[PBEsol] Zr2N2O in I4/mmm: volume = 17.5 Å³/atom
[BEEF-vdW] Cs2PbCl2At2 in I4/mmm, under an applied pressure of 1.5 GPa: volume = 44.5 Å³/atom
[MS0] Al4P2BiSb in P-4m2: volume = 25.3 Å³/atom
[GFN1-xTB (tight binding)] Ti6C in P-31m: volume = 15.9 Å³/atom
[PBEsol] Mg2PtSn in P4/mmm: volume = 19.1 Å³/atom
[r2SCAN] MgCu2SnTe4 in P-42m: volume = 30.0 Å³/atom
[PBEsol] SrRuZn in P-6m2: volume = 21.9 Å³/atom
[MACE-MPA-0 (machine-learned potential)] BaMgZn2Al2 in P-3m1: volume = 23.2 Å³/atom
[SCAN+rVV10] ScAlN2 in R-3m, -2.4% strain applied along the [11-20] axis: volume = 9.7 Å³/atom
[PBEsol] Pb4SnSe2Te3 in R3m, biaxially strained by -4.5% in the (0001) plane: volume = 29.6 Å³/atom
[r2SCAN] Ga3BP4 in P-4m2: volume = 17.9 Å³/atom
[PBEsol+D3(BJ)] RbNa2P in Pmmn: volume = 27.2 Å³/atom